DFT results

* rhombohedral BaTiO3 in R3m: derived from the RPA on formation and cohesion (on PBEsol's orbitals) formation energy per O atom by the RPA -5.55 eV
* O5Sr3Ti in P4/mmm, no. 123: derived from the RPA on formation and cohesion (on PBEsol's orbitals) formation energy per O atom by the RPA -5.75 eV
* Sr2CeO4 (distrontium cerate) in Pbam, no. 55: derived from the RPA on formation and cohesion (on PBEsol's orbitals) formation energy per O atom by the RPA -5.73 eV